Simulation summary

Q: What does LMBJ give for Zn₂HgTe₃ in C222₁?
A: The CBM effective mass is 0.13 m_e.

Task: estimate the HSE06 result for TaNbSi₂C₄ in P3m1 (-2.4% uniaxial strain parallel to [112̄0]).
Answer: mean atomic volume 12.1 A^3/atom